Relaxed structures from a DFT study of these cases:
- H2 adsorbed on a full inhibitor layer of butyl(dimethylamino)dimethylsilane (bound by SiMe2(nBu)(NMe2) → SiC8H20N* + ½ H2; 2.0 per nm²) on bare W(110)
- the reaction C8H20NSi* + H2 → SiMe2(nBu)(NMe2) + H* at a full inhibitor layer of butyl(dimethylamino)dimethylsilane (bound by SiMe2(nBu)(NMe2) → SiC8H20N* + ½ H2; 2.0 per nm²) on bare W(110)

They can include metastable forms and reference structures, such as a clean host or a free molecule. Learned potentials proposed many of the starting structures, and made any amorphous part.

A slab (C16H41N2Si2W84), relaxed in r2SCAN+rVV10 with the first 42 atoms held:
145
Lattice="12.9382 0 0 -5.9863 11.47 0 0 0 30" pbc="T T F"
W 3.862 0.273 6
W 11.586 0.819 6
W 6.373 1.365 6
W 1.159 1.912 6
W 8.883 2.458 6
W 3.669 3.004 6
W -1.545 3.55 6
W 6.179 4.096 6
W 0.965 4.643 6
W 8.69 5.189 6
W 3.476 5.735 6
W -1.738 6.281 6
W 5.986 6.827 6
W 0.772 7.374 6
W 8.497 7.92 6
W 3.283 8.466 6
W -1.931 9.012 6
W 5.793 9.558 6
W 0.579 10.104 6
W -4.635 10.651 6
W 3.09 11.197 6
W 0 0 8.235
W 7.724 0.546 8.235
W 2.51 1.092 8.235
W 10.235 1.639 8.235
W 5.021 2.185 8.235
W -0.193 2.731 8.235
W 7.531 3.277 8.235
W 2.317 3.823 8.235
W 10.042 4.37 8.235
W 4.828 4.916 8.235
W -0.386 5.462 8.235
W 7.338 6.008 8.235
W 2.124 6.554 8.235
W -3.09 7.101 8.235
W 4.635 7.647 8.235
W -0.579 8.193 8.235
W 7.145 8.739 8.235
W 1.931 9.285 8.235
W -3.283 9.832 8.235
W 4.441 10.378 8.235
W -0.772 10.924 8.235
W 3.859 0.272 10.476
W 11.591 0.827 10.486
W 6.371 1.364 10.469
W 1.155 1.906 10.471
W 8.883 2.458 10.468
W 3.679 3.021 10.473
W -1.563 3.545 10.473
W 6.183 4.096 10.468
W 0.967 4.651 10.468
W 8.694 5.194 10.474
W 3.48 5.742 10.484
W -1.734 6.282 10.47
W 5.987 6.812 10.478
W 0.768 7.373 10.468
W 8.494 7.922 10.471
W 3.277 8.458 10.474
W -1.932 9.013 10.475
W 5.798 9.56 10.471
W 0.58 10.102 10.476
W -4.637 10.648 10.473
W 3.099 11.213 10.473
W 7.715 0.551 12.629
W 2.562 1.12 12.608
W 5.035 2.178 12.628
W -0.146 2.748 12.626
W 7.536 3.275 12.593
W 2.348 3.863 12.626
W 10.046 4.379 12.621
W -0.36 5.471 12.624
W 7.353 6.018 12.626
W -3.088 7.101 12.634
W 4.627 7.698 12.65
W -0.585 8.191 12.636
W 7.125 8.747 12.642
W 1.916 9.324 12.618
W 4.445 10.406 12.617
W -0.785 10.908 12.643
W 12.907 0.04 12.723
W 2.15 6.549 12.695
W -3.266 9.836 12.65
W 10.213 1.628 12.755
W 4.85 4.886 12.751
H -4.965 10.075 13.719
C 0.218 1.32 14.565
H 0.166 2.469 14.611
C 3.194 7.254 14.566
H 4.257 7.671 14.671
H 2.037 3.685 15.008
H 1.198 1.174 15.056
N 10.267 1.77 15.144
H 9.359 3.681 15.081
N 4.898 4.934 15.144
H 6.996 5.183 15.149
H 2.631 8.063 15.054
H -1.812 3.718 15.281
H 6.089 6.694 15.336
H 9.022 0.071 15.445
H 8.172 1.621 15.382
H 4.172 2.94 15.351
H 5.929 3.114 15.426
H 4.956 10.095 15.511
C 10.216 3.191 15.572
C 6.11 5.642 15.618
C 9.075 1.116 15.745
C 4.979 3.569 15.725
Si 3.362 5.764 15.693
H 7.321 9.702 15.718
Si 11.784 0.974 15.785
C 2.039 4.443 15.808
H 1.046 4.9 15.806
C 5.483 10.671 16.283
H 1.132 7.281 16.476
H 8.25 7.573 16.649
C 6.791 9.959 16.643
H 10.077 3.276 16.656
H 2.17 3.894 16.747
H 6.221 5.553 16.705
H 9.1 1.19 16.841
H 4.94 3.611 16.823
H 1.134 9.742 16.795
H 5.812 8.088 16.948
H 3.296 8.502 17.115
H -0.412 2.886 17.242
H -5.473 10.622 17.2
H 4.824 10.7 17.162
C -0.714 1.849 17.395
H -0.373 9.041 17.374
C 3.545 6.386 17.483
C 1.335 7.697 17.471
C 6.574 8.688 17.453
C 7.853 7.879 17.621
C 0.703 9.08 17.552
C 2.838 7.725 17.739
H 4.6 6.484 17.756
H 0.13 1.33 17.857
H 11.404 1.836 18.118
H -4.312 8.471 18.117
H 3.134 5.624 18.156
H 0.855 7.015 18.183
H 7.69 6.98 18.22
H 6.152 8.945 18.432
H 0.872 9.535 18.532
H 3.005 8.042 18.776

A molecule (C8H21NSi), relaxed in r2SCAN+rVV10:
31
C8H21NSi
Si -0.581 -0.695 0.805
C -0.836 -1.116 2.613
H -0.31 -0.43 3.28
H -1.897 -1.057 2.869
H -0.492 -2.128 2.836
C -1.652 -1.803 -0.255
H -1.609 -1.551 -1.316
H -1.373 -2.853 -0.144
C 0.903 2.177 -1.493
C -0.362 1.409 -1.849
C -1.483 1.565 -0.822
C -1.13 1.099 0.597
H 1.354 1.796 -0.575
H 0.687 3.238 -1.342
H 1.651 2.099 -2.284
H -0.118 0.348 -1.971
H -0.731 1.747 -2.822
H -2.358 1.008 -1.172
H -1.786 2.618 -0.798
H -0.353 1.744 1.027
H -2.005 1.243 1.243
C 1.558 -1.513 -0.847
N 1.077 -0.988 0.409
C 2.142 -0.429 1.213
H 2.015 -0.734 -1.478
H 0.747 -1.971 -1.414
H 2.322 -2.283 -0.679
H 2.884 -1.195 1.474
H 1.752 -0.018 2.145
H 2.678 0.378 0.691
H -2.694 -1.703 0.058

A slab (C16H41N2Si2W84), relaxed in r2SCAN+rVV10 with the first 42 atoms held:
145
Lattice="12.9382 0 0 -5.9863 11.47 0 0 0 30" pbc="T T F"
W 3.862 0.273 6
W 11.586 0.819 6
W 6.373 1.366 6
W 1.159 1.912 6
W 8.883 2.458 6
W 3.669 3.004 6
W -1.545 3.55 6
W 6.18 4.096 6
W 0.966 4.643 6
W 8.69 5.189 6
W 3.476 5.735 6
W -1.738 6.281 6
W 5.986 6.827 6
W 0.772 7.374 6
W 8.497 7.92 6
W 3.283 8.466 6
W -1.931 9.012 6
W 5.793 9.558 6
W 0.579 10.104 6
W -4.635 10.651 6
W 3.09 11.197 6
W 0 0 8.235
W 7.724 0.546 8.235
W 2.51 1.092 8.235
W 10.235 1.639 8.235
W 5.021 2.185 8.235
W -0.193 2.731 8.235
W 7.531 3.277 8.235
W 2.317 3.823 8.235
W 10.042 4.37 8.235
W 4.828 4.916 8.235
W -0.386 5.462 8.235
W 7.338 6.008 8.235
W 2.124 6.554 8.235
W -3.09 7.1 8.235
W 4.635 7.647 8.235
W -0.579 8.193 8.235
W 7.145 8.739 8.235
W 1.931 9.285 8.235
W -3.283 9.832 8.235
W 4.442 10.378 8.235
W -0.772 10.924 8.235
W 3.862 0.275 10.482
W 11.591 0.831 10.48
W 6.374 1.367 10.476
W 1.16 1.905 10.465
W 8.88 2.456 10.473
W 3.682 3.017 10.48
W -1.57 3.545 10.467
W 6.181 4.093 10.475
W 0.962 4.649 10.455
W 8.69 5.189 10.478
W 3.484 5.742 10.474
W -1.737 6.285 10.47
W 5.992 6.805 10.466
W 0.771 7.384 10.473
W 8.497 7.922 10.47
W 3.276 8.465 10.464
W -1.93 9.014 10.481
W 5.802 9.561 10.461
W 0.579 10.107 10.478
W -4.629 10.655 10.477
W 3.095 11.211 10.481
W 7.733 0.539 12.631
W 2.541 1.133 12.648
W 5.022 2.196 12.634
W -0.143 2.761 12.608
W 7.53 3.276 12.627
W 2.343 3.878 12.605
W 10.039 4.366 12.615
W -0.375 5.473 12.621
W 7.34 6.009 12.615
W 2.123 6.54 12.648
W -3.092 7.095 12.64
W 4.644 7.707 12.607
W -0.593 8.192 12.643
W 7.136 8.743 12.636
W 4.472 10.423 12.604
W -0.774 10.911 12.645
W -0.011 0.029 12.697
W 1.942 9.293 12.666
W -3.26 9.834 12.654
W 10.241 1.619 12.779
W 4.808 4.922 12.789
H -4.976 10.067 13.729
C 3.048 7.576 14.378
C 0.416 1.358 14.465
H 0.289 2.507 14.54
H 4.139 7.938 14.536
H 2.517 8.445 14.834
H 1.426 1.276 14.929
N 10.439 1.613 15.189
N 4.652 5.17 15.19
H 9.291 3.381 15.302
H 1.684 4.144 15.306
H 6.761 5.253 15.303
H -1.898 3.651 15.357
H 5.965 6.829 15.386
H 5.669 9.985 15.437
H 8.385 1.193 15.481
H 3.735 3.261 15.458
H 3.434 11.232 15.453
H 5.493 3.276 15.588
Si 3.165 6.165 15.643
H 7.388 8.325 15.588
C 10.237 2.996 15.699
C 5.895 5.793 15.708
C 9.355 0.793 15.796
Si 12.055 0.944 15.76
C 4.582 3.829 15.835
H 0.795 5.526 15.904
C 1.745 4.992 15.991
H -4.743 10.625 15.956
H -3.164 8.693 16.128
H 0.955 7.789 16.248
C 6.032 10.61 16.261
H 0.823 10.248 16.489
C 7.665 8.67 16.594
C 7.463 10.177 16.641
H 10.192 3.013 16.794
H 5.934 5.743 16.803
H -3.718 7.168 16.809
H 3.059 9.119 16.755
H 9.409 0.827 16.894
H 4.513 3.928 16.927
C -3.838 8.252 16.87
H 1.839 4.613 17.014
H -0.271 2.955 17.141
H -0.624 9.482 17.131
H 5.352 10.456 17.108
C 1.16 8.241 17.226
C -0.408 1.886 17.316
C 3.477 7.069 17.289
H 6.976 8.183 17.295
C 0.452 9.589 17.281
H 4.537 7.323 17.385
C 2.665 8.368 17.45
H -5.225 10.554 17.639
H 0.545 1.488 17.674
H -3.509 8.576 17.862
H 0.736 7.556 17.969
H 11.802 1.762 18.123
H 3.252 6.384 18.116
H 0.616 10.085 18.241
H 2.836 8.781 18.452
